DFT results

When the (110) facet of cubic PbSe2 (lead diselenide) (Pa-3) (7.6 Å thick layer) is calculated with DFT (PBEsol), the mean nearest-neighbour distance is 2.542 Å, the z_max − z_min of the slab's atomic positions is 6.414 Å and the minimum distance between any two atoms is 2.319 Å.
We ran r2SCAN meta-GGA on the (11-20) facet of trigonal Zn2KRbP2 (P-3m1) (10.1 Å thick layer) and found that its mean nearest-neighbour distance is 2.606 Å, its z_max − z_min of the slab's atomic positions is 9.216 Å and its minimum distance between any two atoms is 2.186 Å.
We ran DFT (PBEsol) on a film, in (001) orientation, of ZnRhMg (slab thickness of about 14 Å, indexed in the ordered cell, Mg atoms nearest the surface replaced with Cd) and found that its mean nearest-neighbour distance is 2.585 Å, its distance between the outermost atomic planes is 11.70 Å and its dNN between a substituted site and the rest of the film is 2.751 Å.
When the (100) facet of tetragonal AlInCu2Te4 (I-4) (9.1 Å thick layer) is calculated with HSE06 hybrid DFT, the mean nearest-neighbour distance is 2.639 Å, the z_max − z_min of the slab's atomic positions is 9.022 Å and the minimum distance between any two atoms is 2.537 Å.
When the (101) facet of tetragonal Mo4W5 (I4/mmm) (11.9 Å thick layer) is calculated with r2SCAN meta-GGA, the mean nearest-neighbour distance is 2.651 Å, the z_max − z_min of the slab's atomic positions is 10.62 Å and the minimum distance between any two atoms is 2.556 Å.
When the (11-20) facet of rhombohedral Zr2MgN (R3m) (9.8 Å thick layer) is calculated with r2SCAN meta-GGA, the mean nearest-neighbour distance is 2.391 Å, the z_max − z_min of the slab's atomic positions is 8.189 Å and the minimum distance between any two atoms is 2.069 Å.
When the (110) facet of tetragonal Ir5Mo4Mg (P4/mmm) (7.8 Å thick layer) is calculated with r2SCAN meta-GGA, the mean nearest-neighbour distance is 2.625 Å, the z_max − z_min of the slab's atomic positions is 6.830 Å and the minimum distance between any two atoms is 2.574 Å.
When the (110) surface of La2YCu3O6 (C2/m) (7.2 Å film) is calculated with DFT (PBEsol), the mean nearest-neighbour distance is 1.900 Å, the z_max − z_min of the slab's atomic positions is 6.264 Å and the minimum distance between any two atoms is 1.778 Å.